Al4Ga (I4/m)
functional: LDA (VWN)
density of states within about 0.2 eV of the Fermi energy: 0.389 states/eV per atom

tetragonal Ni3Ta
functional: LAK
density of states within about 0.2 eV of the Fermi energy: 0.388 states/eV per atom
average electron speed at the Fermi level: 4.317 10⁵ m/s

Cu5ZrP (P4/mmm), on the lattice of ZrIr5P
functional: r2SCAN+SOC
density of states within about 0.2 eV of the Fermi energy: 0.668 states/eV per atom

ReMo2Se2Te4 (P-6m2)
functional: DFT-LDA
density of states within about 0.2 eV of the Fermi energy: 0.290 states/eV per atom

Hf3S2Se3Te (P3m1), -0.8% biaxial strain in the (0001) plane
functional: DFT-LDA
density of states within about 0.2 eV of the Fermi energy: 0.181 states/eV per atom
strain-induced change in total energy: 1.183 meV/atom
mean in-plane normal stress in the tension-positive convention: -1.159 GPa

Sn2CdAs2 (R-3m)
functional: DFT (r2SCAN)
density of states within about 0.2 eV of the Fermi energy: 0.268 states/eV per atom

Mg2SrSi2 (I4/mmm)
functional: SCAN+rVV10
density of states within about 0.2 eV of the Fermi energy: 0.241 states/eV per atom

SrZn (Cmcm)
functional: DFT (PBEsol)
density of states within about 0.2 eV of the Fermi energy: 0.928 states/eV per atom
average electron speed at the Fermi level: 3.506 10⁵ m/s
directionally averaged bare plasma frequency: 4.156 eV
ρ_0λ averaged over transport directions: 13.75 10⁻¹⁶ Ω m²

MoSbBi (I4/mmm), at 4 GPa
functional: vdW-DF-cx
remark: doubtful
density of states within about 0.2 eV of the Fermi energy: 0.579 states/eV per atom

Al2PtCa (R3m), on the lattice of BaPtAl2
functional: WC
density of states within about 0.2 eV of the Fermi energy: 0.514 states/eV per atom
average electron speed at the Fermi level: 5.968 10⁵ m/s

Ga2InPSb2 (P3m1)
functional: PBEsol+D3(BJ)
density of states within about 0.2 eV of the Fermi energy: 0.089 states/eV per atom

IrNbTa2 (P42/mmc)
functional: DFT (PBEsol)
density of states within about 0.2 eV of the Fermi energy: 0.524 states/eV per atom
Hill-averaged shear modulus G_H: 124.2 GPa
Hill Young's modulus E_H: 320.5 GPa
elastic stiffness c11: 503.0 GPa
elastic stiffness c12: 126.3 GPa
elastic stiffness c13: 134.5 GPa

AlAu6Ta (P4/mmm), on the lattice of TaPt6Al
functional: AM05
density of states within about 0.2 eV of the Fermi energy: 0.509 states/eV per atom

Mo2NbHf (P4/mmm)
functional: hybrid DFT (HSE06)
density of states within about 0.2 eV of the Fermi energy: 0.905 states/eV per atom
average electron speed at the Fermi level: 5.319 10⁵ m/s

Ru2WGe (P4/mmm)
functional: DFT (r2SCAN)
density of states within about 0.2 eV of the Fermi energy: 0.600 states/eV per atom
average electron speed at the Fermi level: 5.163 10⁵ m/s
directionally averaged bare plasma frequency: 6.404 eV
in-plane Drude plasma frequency: 7.039 eV
c-axis unscreened plasma energy: 4.893 eV
ρ_0λ averaged over transport directions: 7.997 10⁻¹⁶ Ω m²

ZnPt2Rh (Cmmm), -1.5% biaxial strain in the (001) plane
functional: WC
density of states within about 0.2 eV of the Fermi energy: 0.789 states/eV per atom
average electron speed at the Fermi level: 4.940 10⁵ m/s

AlGaCuHf (Pmmm)
functional: DFT (r2SCAN)
density of states within about 0.2 eV of the Fermi energy: 0.309 states/eV per atom
average electron speed at the Fermi level: 6.871 10⁵ m/s
directionally averaged bare plasma frequency: 5.295 eV
ρ_0λ averaged over transport directions: 14.09 10⁻¹⁶ Ω m²

CuPdPtHf (I-4m2)
functional: DFT-LDA
density of states within about 0.2 eV of the Fermi energy: 0.363 states/eV per atom
average electron speed at the Fermi level: 5.534 10⁵ m/s

Zr2Si2TeSe (P4mm), -1% biaxial strain in the (110) plane
functional: mBEEF
remark: doubtful: it relaxed to a cell whose proportions differ from the given one's by over 8%
density of states within about 0.2 eV of the Fermi energy: 0.241 states/eV per atom
strain-induced change in total energy: 1.465 meV/atom
mean in-plane normal stress in the tension-positive convention: -0.978 GPa

Ca2IrCdC (P4/mmm)
functional: HSEsol
density of states within about 0.2 eV of the Fermi energy: 0.315 states/eV per atom

AlMo3 (Immm)
functional: DFT-LDA
density of states within about 0.2 eV of the Fermi energy: 0.734 states/eV per atom
average electron speed at the Fermi level: 3.878 10⁵ m/s

PdBaAs (P-6m2)
functional: hybrid DFT (HSE06)
density of states within about 0.2 eV of the Fermi energy: 0.358 states/eV per atom
average electron speed at the Fermi level: 7.125 10⁵ m/s

Cu2AgAsTe4 (I-42m)
functional: r2SCAN+D3(BJ)
density of states within about 0.2 eV of the Fermi energy: 0.189 states/eV per atom

GaNiAu2 (P4/mmm)
functional: DFT (PBEsol)
density of states within about 0.2 eV of the Fermi energy: 0.478 states/eV per atom
average electron speed at the Fermi level: 5.050 10⁵ m/s
Hill-averaged shear modulus G_H: 35.23 GPa
Hill Young's modulus E_H: 98.80 GPa
elastic stiffness c11: 225.8 GPa
elastic stiffness c12: 119.7 GPa